First-principles data

We ran PBEsol on the band of the antisymmetric C-H stretch of CH3 bonded to N (the higher in wavenumber of 2 such; 4 modes per cell) at the reacting site after the step O-SiMe3* + SiH(NMe2)3 → O-SiH(NMe2)2* + SiMe3(NMe2) (earlier: SiMe3(NMe2) binds at O-H and loses NMe2 as HNMe2) on α-cristobalite SiO₂(101) surface with 4.9 single silanol groups per nm² (1.6 nm² surface cell) (remark: not checked against measurements; the product may have lower forms; rough, from few k-points) and found that its in-plane infrared intensity Ix + Iy per cell is 49 km/mol.